First-principles data

Q: What does HISS give for an In dangling bond (back-bonded to two As and one O) near the Al2O3/In-terminated InAs(001) interface (bottom cation-terminated (001) InAs/Al2O3 interface #2, site 0.5 Å into InAs) (remark: one site in one model; one charge is only metastable; a charge may be bound only by the small cell; the same calculation in HSE06 failed its lab check on Si and SiC)?
A: The energy of the 0/-1 transition level relative to the valence-band edge of InAs is 1.55 eV.